DFT results

According to LDA, zinc telluride (remark: doubtful: it includes the strain energy of another functional's geometry) has a ΔEf of -0.4 eV per atom. In the lab, ZnTe (F-43m) shows a formation enthalpy of -28.1 kcal/mol (298 K).
According to vdW-DF-cx, Co4CuIrMoW (Pm) (remark: doubtful: it includes the strain energy of another functional's geometry) has a ΔEf of -0.1 eV per atom.
According to PBE+D3(BJ), As2PSb3Sr3Zn6 (P31m) (remark: doubtful: it includes the strain energy of another functional's geometry) has a ΔEf of -0.5 eV per atom.
According to optB88-vdW, boron nitride (Fmm2) (remark: doubtful: it includes the strain energy of another functional's geometry) has a ΔEf of -1.6 eV per atom. Measurements on BN (phase not stated) find a formation enthalpy of -1.32 eV/atom (powder, 298 K, combustion calorimetry).
According to PBE, Mo4Se3Te5 (Pm) (remark: doubtful: it includes the strain energy of another functional's geometry) has a ΔEf of -0.3 eV per atom.
At the r2SCAN+rVV10 level, HfZr2S2Se2Te2 (C2) (remark: doubtful: it includes the strain energy of another functional's geometry) shows a ΔEf of -1.5 eV per atom.
At the LDA level, MoWS4 (C2/m) (remark: doubtful: it includes the strain energy of another functional's geometry) shows a ΔEf of -1.1 eV per atom.
According to PBEsol, Pb4Te3S (Pm-3m) has a ΔEf of -0.4 eV per atom.
According to MACE-MPA-0 (machine-learned potential), Au2Cs3CuN6Zr3 (C222) has a ΔEf of -0.3 eV per atom.
According to PBE, Fe2GeSi (P21) has a ΔEf of -0.3 eV per atom.
At the MACE-MPA-0 (machine-learned potential) level, NbSi4W (Cmmm) shows a ΔEf of -0.4 eV per atom.
At the LDA level, Al3CoCu (P3m1) (remark: doubtful: it includes the strain energy of another functional's geometry) shows a ΔEf of -0.5 eV per atom.
According to optB88-vdW, TiNb2CN2 (Imm2) (remark: doubtful: it includes the strain energy of another functional's geometry) has a ΔEf of -1.2 eV per atom.
According to PBEsol, InN2Sc (P2/m) has a ΔEf of -0.9 eV per atom.
At the RPBE level, AuSbTe2 (R3m) (remark: doubtful: it includes the strain energy of another functional's geometry) shows a ΔEf of 0.0 eV per atom.
At the PBE+D3 level, a sheet of GaInSeTe (R3m) (1-layer) (remark: doubtful: it includes the strain energy of another functional's geometry) shows a ΔEf of -0.4 eV per atom.
At the LDA level, a sheet of NbTe4W (Pmn21) (1-layer) shows a ΔEf of -0.1 eV per atom.
According to LDA, a sheet of MoSeTe (P63mc) (1-layer) has a ΔEf of -0.5 eV per atom.
According to LAK, In2HfSiO7 (Cm) (remark: doubtful: it includes the strain energy of another functional's geometry) has a ΔEf of -2.8 eV per atom.
At the r2SCAN+D3(BJ) level, BaHf2O6Sr (Amm2) (remark: doubtful) shows a ΔEf of -3.7 eV per atom.
At the RPBE level, Co4HfSi4Zr (C2/m) (remark: doubtful: it includes the strain energy of another functional's geometry) shows a ΔEf of -0.7 eV per atom.
At the MACE-MPA-0 (machine-learned potential) level, AlGaO3 (R32) shows a ΔEf of -2.6 eV per atom.
According to MACE-MPA-0 (machine-learned potential), C2VZr (R-3m) has a ΔEf of -0.6 eV per atom.
At the PBE level, AlGaSb2 (R3m) shows a ΔEf of -0.2 eV per atom.